r2SCAN gives Sc2YLuO6 in Pm, #6 a harmonic average of the effective mass of holes over crystal directions of 0.956 m_e.